β-Ga2O3 in C2/m, W on Ga's site, charge +2, spin 1/2, on the Ga site with 6 O at a mean 2.00 Å, about Cs symmetry, nucleus: O with 2 Ga at 1.89 to 2.04 Å and 1 W at 1.93 Å, 1.93 Å from the atom with the most spin, mean of 2 alike
functional: HSE06
oxygen-17 hyperfine interaction tensor eigenvalue closest to zero: 9.04 MHz
oxygen-17 hyperfine interaction tensor eigenvalue with the middle absolute value: -10.9 MHz
largest-magnitude principal value of the ¹⁷O hyperfine tensor: 12.6 MHz
A_iso^core(¹⁷O): 2.12 MHz

wurtzite ZnO in P63mc, Se on O's site, charge +1, spin 1/2, about C1 symmetry, nucleus: O with 4 Zn at 1.95 to 1.99 Å, 3.29 Å from the atom with the most spin
functional: HSE06
oxygen-17 hyperfine interaction tensor eigenvalue closest to zero: -1.45 MHz
oxygen-17 hyperfine interaction tensor eigenvalue with the middle absolute value: -1.53 MHz
largest-magnitude principal value of the ¹⁷O hyperfine tensor: -23.5 MHz
A_iso^core(¹⁷O): 6.30 MHz

4H-SiC, nitrogen dopant on a carbon site complexed with an oxygen dopant on a carbon site, 4H polytype, charge 0, spin 1/2, on the hexagonal site of C and the quasi-cubic site of C, about Cs symmetry, nucleus: O with 2 Si at 1.66 Å, part of the defect, 2.4 Å from the atom with the most spin
functional: HSE06
remark: this charge is never the stable one
oxygen-17 hyperfine interaction tensor eigenvalue closest to zero: -47.4 MHz
oxygen-17 hyperfine interaction tensor eigenvalue with the middle absolute value: -47.9 MHz
largest-magnitude principal value of the ¹⁷O hyperfine tensor: -83.5 MHz
A_iso^core(¹⁷O): 8.66 MHz

m-HfO2, oxygen-site vacancy, charge +1, spin 1/2, on the O site with 3 Hf at a mean 2.08 Å, about C1 symmetry, nucleus: O with 4 Hf at 2.11 to 2.31 Å, 4.41 Å from the atom with the most spin
functional: HSE06
oxygen-17 hyperfine interaction tensor eigenvalue closest to zero: -8.53 MHz
oxygen-17 hyperfine interaction tensor eigenvalue with the middle absolute value: -8.76 MHz
largest-magnitude principal value of the ¹⁷O hyperfine tensor: -21.6 MHz
A_iso^core(¹⁷O): 2.74 MHz

alpha-quartz SiO2 in P3221, As on Si's site next to a vacancy of Si, charge 0, spin 1/2, about C1 symmetry, nucleus: O with 1 O at 1.33 Å, part of the defect and with the most spin
functional: HSE06
oxygen-17 hyperfine interaction tensor eigenvalue closest to zero: 76.0 MHz
oxygen-17 hyperfine interaction tensor eigenvalue with the middle absolute value: 77.5 MHz
largest-magnitude principal value of the ¹⁷O hyperfine tensor: -289 MHz
A_iso^core(¹⁷O): 101 MHz

sapphire (Al2O3), magnesium dopant on an aluminum site, charge 0, spin 1/2, about C1 symmetry, nucleus: O with 3 Al at 1.87 to 2.05 Å and 1 Mg at 2.34 Å, with the most spin
functional: HSE06
oxygen-17 hyperfine interaction tensor eigenvalue closest to zero: 59.4 MHz
oxygen-17 hyperfine interaction tensor eigenvalue with the middle absolute value: 59.7 MHz
largest-magnitude principal value of the ¹⁷O hyperfine tensor: -268 MHz
A_iso^core(¹⁷O): 91.7 MHz

InGaZnO4 in P2/m, oxygen–zinc divacancy, Ga and Zn ordered in rows, charge +1, spin 1/2, on the O site with 2 Ga and 2 Zn at a mean 1.99 Å, about C1 symmetry, nucleus: O with 3 In at 2.21 to 2.22 Å, with the most spin
functional: HSE06
oxygen-17 hyperfine interaction tensor eigenvalue closest to zero: 71.9 MHz
oxygen-17 hyperfine interaction tensor eigenvalue with the middle absolute value: 72.3 MHz
largest-magnitude principal value of the ¹⁷O hyperfine tensor: -292 MHz
A_iso^core(¹⁷O): 105 MHz

bixbyite In2O3, chromium dopant on an indium site, charge 0, spin 3/2, on the In site with 6 O at a mean 2.18 Å, about S6 symmetry, nucleus: O with 4 In at 2.13 to 2.22 Å, 4.09 Å from the atom with the most spin, mean of 6 alike
functional: HSE06
oxygen-17 hyperfine interaction tensor eigenvalue closest to zero: -0.52 MHz
oxygen-17 hyperfine interaction tensor eigenvalue with the middle absolute value: -0.76 MHz
largest-magnitude principal value of the ¹⁷O hyperfine tensor: -1.23 MHz
A_iso^core(¹⁷O): 0.12 MHz

anatase (TiO2), copper dopant on a titanium site, charge 0, spin 3/2, about C2v symmetry, nucleus: O with 1 Cu at 2.02 Å and 2 Ti at 2.10 Å, 2.02 Å from the atom with the most spin
functional: HSE06
remark: a lower, rearranged state exists
oxygen-17 hyperfine interaction tensor eigenvalue closest to zero: -1.57 MHz
oxygen-17 hyperfine interaction tensor eigenvalue with the middle absolute value: 22.9 MHz
largest-magnitude principal value of the ¹⁷O hyperfine tensor: -109 MHz
A_iso^core(¹⁷O): 44.2 MHz

tetragonal SrTiO3 in I4/mcm, strontium-site vacancy complexed with hydrogen at an interstitial site, charge 0, spin 1/2, about C1 symmetry, nucleus: O with 2 Ti at 1.88 to 2.09 Å and 2 Sr at 2.67 to 2.68 Å, 2.66 Å from the atom with the most spin
functional: HSE06
remark: this charge is never the stable one; some of the distortion may be the host's own
oxygen-17 hyperfine interaction tensor eigenvalue closest to zero: 1.98 MHz
oxygen-17 hyperfine interaction tensor eigenvalue with the middle absolute value: 2.21 MHz
largest-magnitude principal value of the ¹⁷O hyperfine tensor: -33.9 MHz
A_iso^core(¹⁷O): 10.4 MHz

hafnon (HfSiO4), silicon-site vacancy, charge 0, spin 1, about C1 symmetry, nucleus: O with 1 Si at 1.64 Å and 2 Hf at 2.14 to 2.24 Å, 2.67 Å from the atom with the most spin
functional: HSE06
remark: a lower, rearranged state exists; the state is in doubt
oxygen-17 hyperfine interaction tensor eigenvalue closest to zero: -0.67 MHz
oxygen-17 hyperfine interaction tensor eigenvalue with the middle absolute value: -0.70 MHz
largest-magnitude principal value of the ¹⁷O hyperfine tensor: -5.99 MHz
A_iso^core(¹⁷O): 1.19 MHz

sinoite (Si2N2O), carbon dopant on a nitrogen site, charge 0, spin 1/2, about C1 symmetry, nucleus: O with 2 Si at 1.62 to 1.63 Å, 2.82 Å from the atom with the most spin
functional: HSE06
oxygen-17 hyperfine interaction tensor eigenvalue closest to zero: -2.47 MHz
oxygen-17 hyperfine interaction tensor eigenvalue with the middle absolute value: -2.53 MHz
largest-magnitude principal value of the ¹⁷O hyperfine tensor: -12.6 MHz
A_iso^core(¹⁷O): 2.51 MHz

monoclinic ZrO2 in P2_1/c, oxygen interstitial complexed with an oxygen interstitial, charge +1, spin 1/2, about C1 symmetry, nucleus: O with 1 O at 1.36 Å and 3 Zr at 2.20 to 2.39 Å, 1.36 Å from the atom with the most spin
functional: HSE06
oxygen-17 hyperfine interaction tensor eigenvalue closest to zero: 10.3 MHz
oxygen-17 hyperfine interaction tensor eigenvalue with the middle absolute value: 16.1 MHz
largest-magnitude principal value of the ¹⁷O hyperfine tensor: -84.6 MHz
A_iso^core(¹⁷O): 24.2 MHz

B1 MgO, carbon dopant on an oxygen site, charge +2, spin 1, about C2v symmetry, nucleus: O with 6 Mg at 2.08 to 2.14 Å, 3.27 Å from the atom with the most spin, mean of 4 alike
functional: HSE06
remark: this charge is never the stable one
oxygen-17 hyperfine interaction tensor eigenvalue closest to zero: -0.44 MHz
oxygen-17 hyperfine interaction tensor eigenvalue with the middle absolute value: -0.49 MHz
largest-magnitude principal value of the ¹⁷O hyperfine tensor: -3.48 MHz
A_iso^core(¹⁷O): 0.64 MHz

cubic Y2O3, nitrogen dopant on an oxygen site, charge +3, spin 1, about C1 symmetry, nucleus: O with 4 Y at 2.28 to 2.31 Å, 2.88 Å from the atom with the most spin
functional: HSE06
remark: this charge is never the stable one
oxygen-17 hyperfine interaction tensor eigenvalue closest to zero: 0.05 MHz
oxygen-17 hyperfine interaction tensor eigenvalue with the middle absolute value: 0.08 MHz
largest-magnitude principal value of the ¹⁷O hyperfine tensor: -8.38 MHz
A_iso^core(¹⁷O): 2.18 MHz

HfZrO4 in Pc, nitrogen at an interstitial site, polar orthorhombic phase, Hf and Zr in alternate (001) planes, charge +2, spin 1/2, about C1 symmetry, nucleus: O with 2 Hf at 2.14 to 2.30 Å, 2 Zr at 2.20 to 2.21 Å and 1 N at 2.36 Å, 2.36 Å from the atom with the most spin
functional: HSE06
oxygen-17 hyperfine interaction tensor eigenvalue closest to zero: -7.57 MHz
oxygen-17 hyperfine interaction tensor eigenvalue with the middle absolute value: -7.66 MHz
largest-magnitude principal value of the ¹⁷O hyperfine tensor: -25.6 MHz
A_iso^core(¹⁷O): 4.61 MHz

beta-Si3N4 in P63/m, interstitial O, charge +1, spin 1/2, about C1 symmetry, nucleus: O with 1 N at 1.30 Å and 1 Si at 1.66 Å, part of the defect, 1.3 Å from the atom with the most spin
functional: HSE06
oxygen-17 hyperfine interaction tensor eigenvalue closest to zero: -9.87 MHz
oxygen-17 hyperfine interaction tensor eigenvalue with the middle absolute value: -11.8 MHz
largest-magnitude principal value of the ¹⁷O hyperfine tensor: -133 MHz
A_iso^core(¹⁷O): 31.5 MHz